{"compound": "Ge4 Pd3 Pt1", "space_group": "Pm", "method": "PBE", "remark": "doubtful: it includes the strain energy of another functional's geometry", "mixing enthalpy with respect to Pnma PtGe and Pnma PdGe [meV atom⁻¹]": -6.853}